{"compound": "interstitial H atom near the interface of In0.5Ga0.5As strained in-plane to InP(001)", "system": "1.1 Å into the InP from interface 1, bonded to 1 P at charge +1, bonded to 2 In at charge -1, Fermi level at the VBM of In0.5Ga0.5As, against H2 molecules", "method": "r2SCAN meta-GGA", "remark": "one site in one model; not checked against measurements", "E^f (q = 0) [eV]": 1.60, "E^f (q = -1) [eV]": 1.88}
{"compound": "MgO", "space_group": "No. 225", "system": "Na_Mg-Ti_Mg associate, charge -1, spin 1, about C2v symmetry, nucleus: O with 5 Mg at 2.07 to 2.13 Å and 1 Ti at 2.17 Å, 2.17 Å from the atom with the most spin, mean of 2 alike", "method": "HSE06 hybrid DFT", "remark": "the sign means little, as η is near 1", "e²qQ/h for ¹⁷O [MHz]": -0.38, "EFG asymmetry (Vxx − Vyy)/Vzz": 0.96}
{"compound": "hydrogen interstitial (H_i) in a-In-Ga-Zn-O with In:Ga:Zn = 10:1:1", "system": "mean value over the sites", "method": "HISS + transition-state theory with r²SCAN prefactors", "remark": "a learned potential made the glass; not checked against measurements; in r2SCAN it would probably ionise first at some sites", "log10 of the jump rate in Hz at 100 °C, lowest-barrier H hop between metal neighbours, charge state -1": 0.2, "log10 of the jump rate in Hz at 250 °C, lowest-barrier H hop between metal neighbours, charge state -1": 3.9, "log10 of the jump rate in Hz at 400 °C, lowest-barrier H hop between metal neighbours, charge state -1": 6.0}
{"compound": "zincblende InP", "space_group": "No. 216", "system": "O_P-H_i associate, charge +2, Cs symmetry, local vibrational mode: the 4th highest of 5, in a phonon gap", "method": "r2SCAN meta-GGA", "remark": "the structure may be metastable in r2SCAN", "proportion of the vibrational mode's kinetic energy localised on the oxygen of the defect": 0.72, "KE(In)/KE(mode) for In at 2.29 Å from defect O (higher ratio of 2 such atoms)": 0.09, "fractional contribution to the mode's kinetic energy from the smaller contributor of 2 indium atoms 2.29 Å from the defect's oxygen": 0.09, "displacement angle θ relative to ⟨100⟩ (defect O) [deg]": 19}
{"compound": "amorphous Ti30W45N25", "system": "melt-quenched", "method": "GGA-PBEsol", "remark": "its elements have begun to separate, so it may depend on the cell's size; a learned potential made the glass", "shortest N–N nearest-neighbor distance [Å]": 2.48, "smallest distance between nitrogen and titanium atoms [Å]": 1.87, "smallest distance between nitrogen and tungsten atoms [Å]": 1.92, "shortest Ti–Ti nearest-neighbor distance [Å]": 2.59, "smallest distance between titanium and tungsten atoms [Å]": 2.49, "shortest W–W nearest-neighbor distance [Å]": 2.44}
{"compound": "second transition state of Si-O bond breaking during aqueous etching of SiO2 with H3PO4 (modeled by the Si(OH)3-OSiH3 cluster)", "system": "4 further explicit waters, etchant at 1 mol/L, associative path; at this point: Si-O breaks and H transfer", "method": "ωB97M-V/SMD//B3LYP-D4", "Wiberg bond order between the central Si and the leaving O": 0.39, "intrinsic atomic orbital (IAO) charge on the Si center [e]": 1.88, "leaving O atom charge (IAO) [e]": -0.90}
{"compound": "amorphous Ga-Zn mixed oxide with a molar Ga-to-Zn ratio of 5:1", "system": "O atom (bonded to 3 Ga; 2.96 Å from the defect) at interstitial H (charge -1; as H on metal; nearest metals Ga at 1.5 Å, Ga at 2.7 Å, Ga at 2.8 Å, Ga at 3.2 Å and Zn at 3.4 Å)", "method": "r2SCAN meta-GGA", "remark": "such values missed their lab check; a learned potential made the glass; usually not the lowest form at this charge", "¹⁷O quadrupolar coupling constant C_Q [MHz]": 6.28, "electric-field-gradient (EFG) asymmetry η": 0.43}
{"compound": "SiO2 on polar-face GaN", "system": "N vacancy (charge 0; spin moment 1 μB; 1.3 Å into the GaN from the interface at the Ga face (0001) of GaN; nearest its centre are O at 0.2 Å, Ga at 2.0 Å and Ga at 2.0 Å) in a stack", "method": "PBEsol on HSE06 geometries", "remark": "atoms' shifts narrowly missed their lab check; one small model of the interface; atoms move off their sites", "defect-induced initial-state N 1s binding-energy shift for one atom 3.3 Å from the defect center (higher-valued of 2 site types at that distance) [eV]": 0.15, "defect-induced Ga 2p BE shift in the initial-state approximation (one atom, 3.6 Å from the defect center) [eV]": -0.35}
{"compound": "layered hexagonal GaN alloyed with Dy (4.17% of the cation sublattice), flat layers imposed", "system": "fully relaxed Ga46Dy2N48 supercell, one special quasi-random structure", "method": "HSE06 on r²SCAN+rVV10 geometries", "remark": "not checked against measurements; 4f levels left out", "VBO vs. wurtzite phase, anion-site alignment [eV]": 0.59, "conduction band minimum relative to that of the wurtzite phase, anion-aligned [eV]": -0.04}
{"compound": "Mg3CdTe4", "space_group": "P-43m", "system": "Fe on Mg's site, an ordered alloy, with the pure elements as reservoirs", "method": "HSE06 hybrid DFT", "remark": "a hybrid suits this metal reservoir poorly; not checked against measurements", "formation energy with the Fermi level at midgap [eV]": 1.36, "most stable charge state with the Fermi level at midgap [e]": 0.00, "charge-state +1 formation energy (EF at the VB maximum) [eV]": 1.09, "charge-state 0 formation energy (EF at the VB maximum) [eV]": 1.36, "charge-state -1 formation energy (EF at the VB maximum) [eV]": 3.90}
{"compound": "zincblende SiGe", "system": "Fe_Si, an ordered alloy, charge -1, spin 5/2, about Td symmetry, nucleus: Fe with 4 Ge at 2.43 Å, part of the defect and with the most spin", "method": "PBEsol on HSE06 geometries", "remark": "the ground state is unsure", "Voronoi spin population of the atom [electrons]": 3.481}
{"compound": "fluorinated (-111) face of monoclinic-phase HfO2 carrying 18.3 fluorine atoms per square nanometer", "system": "surface F atom (bonded to Hf, and to Al of the adsorbate; 0.1 Å above the adsorbate-free surface's top heavy atom) beside intact adsorbed AlMe3, adsorbed at a surface density of 0.76 × 10¹⁴ per cm²", "method": "PBEsol ΔSCF on r²SCAN+rVV10 geometries", "remark": "its lab check passed, but had no case like this; the surface is metastable, as it has a lower form; partly dissociated, with a bond stretched by over 18%; at best metastable, as a reacted form is lower; a bond of the surface opens", "F 1s binding energy (referenced to the vacuum level of the adsorbate-free surface, calibrated to one measured line) [eV]": 692.95}
{"compound": "interstitial H near the Al2O3/InP(001) interface, the InP being In-terminated", "system": "1.7 Å into the InP from interface 2, the lower cation-terminated (001) face of InP against Al2O3, bonded to 1 P at charge +1, bonded to 1 P at charge -1", "method": "r2SCAN meta-GGA", "remark": "one site in one model; shallow levels aren't counted", "thermodynamically stable charge state for all Fermi levels in the InP gap [e]": 1}
{"compound": "1T-HfS2", "space_group": "No. 164", "system": "Li_Hf", "method": "r²SCAN+rVV10 with HSE06 band edges", "remark": "a charge may not be stable; a further charge may be stable", "upper limit of the stable charge-state range [e]": 1}
{"compound": "loss of one H atom from adsorbed CH3OH to the Ru(0001) surface, leaving CH3O* and H*, at a C2H5 precoverage of 5.9 per nm²", "system": "A = 1.02 nm²", "method": "optB88-vdW//rev-vdW-DF2", "remark": "the same calculation in rev-vdW-DF2 missed its lab check on clean surfaces' barriers; it binds differently on the clean surface", "transition-state destabilisation relative to the clean surface, both energies referenced to the gas (positive = less stable) [eV]": 0.48}
{"compound": "the reactant complex of the gas-phase oxygen transfer Cu(acac) + N2O → CuO(acac) + N2", "system": "singlet; acac: acetylacetonate", "method": "ωB97X-D3(BJ)", "ΔS with respect to the free reactants at 298 K and 1 bar [J/(mol K)]": -135.3, "length of the shorter additional bond between the reactants (Cu-N) [Å]": 1.89, "bond order (Mayer) of the shorter extra copper–nitrogen bond joining the two reactants": 0.40, "d(Cu–N) of the longer extra bond linking the two reactants [Å]": 3.01, "bond order (Mayer) of the longer extra copper–nitrogen bond joining the two reactants": 0.12, "sum of Hirshfeld charges on the atoms of the first reactant [e]": -0.05}
{"compound": "GaP (F-43m) with C replacing 1.56% of the P atoms (3.9×10²⁰ cm⁻³)", "system": "neutral dopants in a periodic supercell, undoped r2SCAN lattice parameters, without SOC", "method": "TASK on r²SCAN geometries", "remark": "not checked against measurements", "EV − EF (undoped host with the same number of holes in jellium) [eV]": 0.145}
{"compound": "cubic zinc-blende Zn0.67Mg0.33O with Zr substituted on 2.08% of the cation sites and 2.08% of the cation sites left vacant for charge compensation", "system": "fully relaxed Zn30Mg16ZrO48 supercell, one special quasi-random structure", "method": "GGA-PBEsol", "remark": "not checked against measurements", "a [Å]": 4.566}
{"compound": "Zr(NMe2)4 adsorbed on bare In0.5Ga0.5As(110)", "system": "0.51 intact molecules per nm²", "method": "r²SCAN+rVV10", "remark": "the alloy is an ordered stand-in", "energy cost of deforming the surface to its adsorbed geometry [eV]": 0.63, "E_def(adsorbate) [eV]": 1.26, "interaction energy of the deformed adsorbate and surface [eV]": -4.07, "adsorption energy contribution from nonlocal vdW correlation [eV]": -0.82}
{"compound": "4H-SiC", "space_group": "No. 186", "system": "K_Si, 4H, Si(k) site, charge state +1, 2 unpaired electrons, free-carrier scattering neglected, defect concentration 1 × 10²⁰ cm⁻³", "method": "HSE06 (partly with r²SCAN force constants) + T-matrix and Boltzmann transport", "remark": "the same calculation in r2SCAN missed its lab check on dopants that give free carriers; the defect's scattering is probably a little low; leaves out scattering by the defect's spin or reorientation; from a small supercell, whose images affect the defect strongly", "mean phonon-defect scattering rate at 2 THz (force-constant perturbation only) [ns⁻¹]": 1.0, "mean phonon-defect scattering rate at 3 THz (force-constant perturbation only) [ns⁻¹]": 7.3, "mean phonon-defect scattering rate at 4 THz (force-constant perturbation only) [ns⁻¹]": 53, "mean phonon-defect scattering rate at 6 THz (force-constant perturbation only) [ns⁻¹]": 240, "mean phonon-defect scattering rate at 8 THz (force-constant perturbation only) [ns⁻¹]": 130, "mean phonon-defect scattering rate at 12 THz (force-constant perturbation only) [ns⁻¹]": 110}
{"compound": "zincblende GaAs", "space_group": "No. 216", "system": "Mn_Ga, charge 0, spin 2, about C3v symmetry, nucleus: As with 3 Ga at 2.43 to 2.44 Å and 1 Mn at 2.52 Å, 2.52 Å from the atom with the most spin", "method": "PBEsol on HSE06 geometries", "remark": "rough, as it's sensitive to the k-mesh; the isotropic part lacks core polarization; in a test radical the isotropic part was over 25% off the all-electron value", "isotropic part of the ⁷⁵As hyperfine interaction [MHz]": 0.59, "axial hyperfine interaction parameter b for ⁷⁵As (where A∥ = a + 2b) [MHz]": -8.63}
{"compound": "GeSe2 in the amorphous state", "system": "reaction Se-Se + CH3OH → Se-OCH3 + H-Se of one molecule with one Se-Se bond, site-averaged over 3 representative bonds", "method": "PBE0-D3(BJ) on r²SCAN+rVV10 geometries", "remark": "barely checked against measurements; a learned potential made the glass; probably about 0.2 eV too low, to judge by coupled cluster on molecules; at some sites it includes a lasting rearrangement of the glass", "saddle-point energy (isolated molecule + pristine glass taken as zero) [eV]": 2.08}
{"compound": "wurtzite AlN", "space_group": "No. 186", "system": "Hf_Al-O_N associate, charge +1, spin 1/2, about C1 symmetry, nucleus: Al with 3 N at 1.89 to 1.90 Å and 1 O at 2.02 Å, 2.97 Å from the atom with the most spin", "method": "DD-PBE0 on HSE06 geometries", "e²qQ/h of ²⁷Al [MHz]": 12.3, "Voronoi spin population of the atom [electrons]": 0.187}
{"compound": "reaction HCl* → Cl* + H* on Ru/Si-terminated CsCl-type RuSi(110) precovered with 6.2 P per nm²", "system": "A = 0.97 nm²", "method": "r²SCAN+rVV10//rev-vdW-DF2", "remark": "the same calculation in rev-vdW-DF2 missed its lab check on clean surfaces' barriers; it binds differently on the clean surface", "transition-state destabilisation relative to the clean surface, both energies referenced to the gas (positive = less stable) [eV]": 0.25}
{"compound": "amorphous InGaZnO4 quenched at 270 K/ps", "system": "H atom (neighbours Ga at 1.68 Å (which has 4 O), Zn at 1.79 Å (4 O); nearest O at 2.38 and 2.46 Å) at an O vacancy with one H 2.3 Å away (charge -1; as H on metal; the missing O was bonded to 2 In and 2 Zn; the metals nearest to the vacant site are Zn at 1.6 Å, In at 1.8 Å, Zn at 1.9 Å, In at 2.3 Å and Ga at 3.4 Å)", "method": "LAK on r²SCAN geometries", "remark": "such values missed their lab check, which had only other elements; a learned potential made the glass; it may ionize in a larger cell; metals trap two of the electrons, and in HSE06 such forms are almost never as stable as charge +1", "NQCC C_Q for ²H [MHz]": 0.071, "electric-field-gradient (EFG) asymmetry η": 0.08}
{"compound": "S-substituted polar orthorhombic HfO2 (Pca2_1) with S on 1.56% of the anion sites", "system": "mechanically free, Hf32O63S cell, homogeneous polarization reversal along the pathway through the tetragonal polymorph", "method": "r²SCAN+rVV10", "remark": "not checked against measurements; the tetragonal structure is no minimum here, so the path may pass by others", "ΔEsw (switching barrier) [meV per formula unit]": 100.8, "ΔE between final and initial polarization states, E_final − E_initial, with dopants kept on their original sites [meV per formula unit]": 0.1, "½ΔP on switching, c-axis component [μC/cm2]": 55.9}
{"compound": "Ge(100)-(2×1):H,SH (one of each per dimer, SH at the same end of every dimer in a row)", "system": "gain peak (mostly the rock of CH3 bonded to N; the highest in wavenumber of 3 such) in the infrared difference spectrum (after less before, reacting groups only, field normal to the surface, 20 cm-1 line width) of the step S-H* + Hf(NMe2)4 → S-Hf(NMe2)3* + HNMe2, simulation cell of 1.3 nm²", "method": "r²SCAN+rVV10", "remark": "the product may have lower forms", "vibrational frequency in the harmonic approximation [cm-1]": 1285}
{"compound": "amorphous In-Ga mixed oxide with a molar In-to-Ga ratio of 3:1", "system": "O atom (neighbours In at 2.10 Å (which has 5 O), In at 2.20 Å (5 O), In at 2.24 Å (5 O), In at 2.36 Å (6 O)), quenched, defect-free, sample ID 7, 1 eV broadening applied, energy calibrant: measured ZnO peak", "method": "LAK with a full core hole on r²SCAN geometries", "remark": "not checked against measurements; a learned potential made the glass", "peak absorption cross section at the oxygen K edge (1st peak out of 2) [Mb]": 1.22, "cross section at the 2nd of 2 maxima in the O K-edge NEXAFS [Mb]": 0.66}
{"compound": "clean (-111)-oriented monoclinic ZrO2 surface", "system": "C atom (bonded to 3 H and N; C-N 1.43 Å; one of 7 alike) of intact adsorbed Sn(NMe2)4, adsorbed at a surface density of 0.75 × 10¹⁴ per cm²", "method": "r²SCAN ΔSCF on r²SCAN+rVV10 geometries", "remark": "not checked against measurements", "C 1s core-level shift relative to C bonded to 3 H and N in gas-phase Sn(NMe2)4 [eV]": -0.87, "initial-state term of the carbon 1s core-level shift (CLS), taking carbon bonded to 3 H and N in an isolated Sn[N(CH₃)₂]₄ molecule as zero [eV]": 0.31, "final-state contribution to the C 1s core-level shift vs. C bonded to 3 H and N in gas-phase Sn(NMe2)4 [eV]": -1.18}
{"compound": "h-BN", "space_group": "P63/mmc", "system": "O on N's site next to interstitial H, at the measured lattice, charge +1, spin 1/2, about Cs symmetry, nucleus: H with 1 B at 1.35 Å, part of the defect and with the most spin", "method": "PBEsol on HSE06 geometries", "¹H isotropic hyperfine coupling constant [MHz]": 630, "electron–nuclear dipolar coupling A_dip of ¹H (A∥ = A_iso + 2A_dip) [MHz]": 11.8, "Voronoi spin population of the atom [electrons]": 0.305}
{"compound": "reaction Rh(CH2CHCHCH2)(Cp)* → Rh(Cp)* + CH2CHCHCH2* on Rh(111) precovered with 7.6 CO per nm²", "system": "A = 1.57 nm²", "method": "optB88-vdW//rev-vdW-DF2", "remark": "the same calculation in rev-vdW-DF2 missed its lab check on clean surfaces' barriers; an adsorbate's ring lies on the surface, and has nearly left its metal; a lower path may have been missed; DFT didn't follow the whole path", "barrier height from the adsorbed reactant to the transition state [eV]": 0.96}
{"compound": "Cu", "space_group": "Fm-3m", "system": "randomly placed Re atoms on Cu sites, 12.0 per 100 lattice sites", "method": "GGA-PBEsol", "root-mean-square displacement of atoms from their ideal lattice positions [Å]": 0.07, "maximum principal strain across cells, referenced to the volume-matched perfect crystal, with an uncertainty of up to 2 percentage points [%]": 0.5}